First-principles data

Crystal & Case & Theory & Wiberg bond index between Zn and the carboxyl O of the ligand & Lowest Zn–H2O bond order (Wiberg) & Highest Wiberg bond index (WBI) between Zn and a coordinated water molecule \\
\hline
[Zn(C3H3O4)(H2O)5]⁺ in aqueous solution & octahedral, singlet, ligand bound by 1 carboxyl O, protonated at carboxyl O; ligand, in any protonation state: malonate & ωB97M-V/SMD//B3LYP-D4 with no outer waters & 0.14 & 0.10 & 0.12 \\